PbAuSeF in #129 / DFT (r2SCAN) / E_form -1.04 eV/atom
Li2RbBrCl2 in #71, uniaxial strain ∥ [010]: -1.6% / DFT (PBEsol) / electron effective mass m* 0.39 mₑ
Au3Cd2AsO6 in C2/m / DFT (r2SCAN) / average distance from the Au site to its 2 nearest neighbors 2.050 Å
Al4In3As6Sb in #44 / r2SCAN+rVV10 / computed minimum direct energy gap 0.772 eV
VNb3O8 in #47 / DFT-LDA / D(E) averaged from about 0.4 eV below to about 0.4 eV above EF 0.534 states/eV per atom / electron spin polarization in an energy window around EF 39.36 % / maximum site-projected spin moment 1.812 Bohr magnetons
TiCr2AlC2 in P63/mmc / hybrid DFT (HSE06) / D(E) averaged from about 0.4 eV below to about 0.4 eV above EF 0.221 states/eV per atom / electron spin polarization in an energy window around EF -6.58 % / maximum site-projected spin moment 2.345 Bohr magnetons
Sc2BiSbS6 in Cm / r2SCAN+D3(BJ) / electron effective mass m* 0.81 mₑ
NbCo3Ge2 in P4/mmm / PBEsol+SOC / D(E) averaged from about 0.2 eV below to about 0.2 eV above EF 0.742 states/eV per atom / maximum site-projected spin moment 0.445 Bohr magnetons / largest absolute orbital contribution to an atom's magnetic moment 0.023 Bohr magnetons
FeIrLaB2 in #119 / DFT-LDA / average volume per atom 14.1 Å^3/atom
inverse spinel TiMg2O4 in #74, (001) in-plane biaxial strain of +3% / DFT (PBEsol) / total energy per atom referenced to zero strain 11.37 meV per atom / ⟨σ∥⟩ (tension positive) 5.661 GPa
Au5AgCo in #160, moments aligned ferromagnetically / DFT (PBEsol) / average volume per atom 16.1 Å^3/atom
MoSiC2 in #115, under 2.5 GPa pressure / DFT-LDA / minimum optical phonon frequency ω_min at the Γ point (imaginary modes negative) 200.7 cm⁻¹